Compound & System & Method & Shortest bond length Al-Al [Å] & Longest bond length Al-Al [Å] & Bond length Al-N (to the adsorbate) [Å] \\
\hline
Al(111) (clean surface) & surface Al atom (bonded to 6 Al, and to N of the adsorbate; 0.7 Å above the adsorbate-free surface's top heavy atom) beside intact adsorbed SiMe2(NMe2)2, θ = 0.91 nm⁻² & r2SCAN+rVV10 & 2.87 & 2.92 & 2.18 \\